Simulation summary

With r²SCAN, we obtain for YFeIrSi2 (space group I-4m2) (+2% biaxial strain in the (001) plane, other dimensions held) a mean distance to the closest neighbouring atom of 2.516 Å, a minimum first-shell distance around Y of 3.163 Å and a distance from Y to its farthest first-shell neighbor of 3.173 Å.
With r²SCAN, we obtain for V3Zn (space group Pm-3m) (on the lattice of V3Ag) a mean distance to the closest neighbouring atom of 2.725 Å and a mean distance d_avg of the 12 nearest atoms from the Zn site of 2.725 Å.
Calculations on Nb3W2 (space group C2/m) with r²SCAN yield a mean distance to the closest neighbouring atom of 2.772 Å, an a-axis length of 13.39 Å, a b of 4.556 Å, a unit cell dimension c of 5.636 Å, a conventional unit cell angle β of 98.51 deg and a d_avg (Nb site to first-shell neighbours) of 2.954 Å.
With r2SCAN+rVV10, we obtain for WSe2 (space group P-6m2) (+1.8% shear strain between [11-20] and [1-100]) a mean distance to the closest neighbouring atom of 2.527 Å, a minimum first-shell distance around Se of 2.527 Å and a distance from Se to its farthest first-shell neighbor of 2.541 Å.
Calculations on rhombohedral BaBiO3 (space group R-3) (+2.4% shear strain between [0001] and [11-20]) with HSE (remark: doubtful: the cells may differ in a second way, such as a distortion that only some of them made, so their differences needn't come from the stated change) yield a mean distance to the closest neighbouring atom of 2.248 Å, a minimum first-shell distance around Ba of 2.706 Å and a distance from Ba to its farthest first-shell neighbor of 2.790 Å.
With r²SCAN, we obtain for NbO (space group Pm-3m) (+2.25% shear strain between [001] and [110]) a mean distance to the closest neighbouring atom of 2.109 Å, a minimum first-shell distance around Nb of 2.109 Å and a distance from Nb to its farthest first-shell neighbor of 2.109 Å.
With r²SCAN, we obtain for GaSb (space group Pa-3) (+1.6% biaxial strain in the (111) plane, other dimensions held) a mean distance to the closest neighbouring atom of 2.642 Å, a minimum first-shell distance around Ga of 2.637 Å and a distance from Ga to its farthest first-shell neighbor of 2.748 Å.
Calculations on WPd8 (space group I4/mmm) (on the lattice of WRu8) with r²SCAN yield a mean distance to the closest neighbouring atom of 2.651 Å and a mean distance d_avg of the 12 nearest atoms from the Pd site of 2.698 Å.
Calculations on ZrMnPd6 (space group P4/mmm) (on the lattice of TaMnPd6) with GGA-PBEsol yield a mean distance to the closest neighbouring atom of 2.727 Å and a mean distance d_avg of the 12 nearest atoms from the Zr site of 2.760 Å.
With HSE, we obtain for wurtzite-derived ZnSiN2 (+4.5% shear strain between [001] and [100]) a mean distance to the closest neighbouring atom of 1.811 Å, a minimum first-shell distance around Si of 1.728 Å and a distance from Si to its farthest first-shell neighbor of 1.753 Å.
With r²SCAN, we obtain for V6Cu3Ag (space group Amm2) (+2% biaxial strain in the (100) plane, other dimensions held) a mean distance to the closest neighbouring atom of 2.567 Å, a minimum first-shell distance around Ag of 2.586 Å and a distance from Ag to its farthest first-shell neighbor of 3.072 Å.
With GGA-PBEsol, we obtain for a 2D form of Si5P (on the lattice of As5P) a mean distance to the closest neighbouring atom of 2.297 Å, a thickness between the outermost atoms of 3.912 Å and a mean distance d_avg of the 3 nearest atoms from the Si site of 2.364 Å.
Calculations on SeO2Br2 (space group P4/mmm) (on the lattice of TeO2Br2) with r²SCAN yield a mean distance to the closest neighbouring atom of 2.096 Å and a mean distance d_avg of the 4 nearest atoms from the Se site of 1.917 Å.
Calculations on KLaCl4 (space group P4/mmm) (on the lattice of KLaBr4) with HSE yield a mean distance to the closest neighbouring atom of 3.116 Å and a mean distance d_avg of the 9 nearest atoms from the Cl site of 3.425 Å.
With r²SCAN, we obtain for La3IrNi2Pb3 (space group P-62m) (-2.25% biaxial strain in the (0001) plane, other dimensions held) a mean distance to the closest neighbouring atom of 2.893 Å, a minimum first-shell distance around Ir of 2.859 Å and a distance from Ir to its farthest first-shell neighbor of 3.061 Å.
With r²SCAN, we obtain for Pb2Te5 (space group C2/m) (on the lattice of Sn2Te5) a mean distance to the closest neighbouring atom of 2.913 Å and a mean distance d_avg of the 3 nearest atoms from the Pb site of 3.025 Å.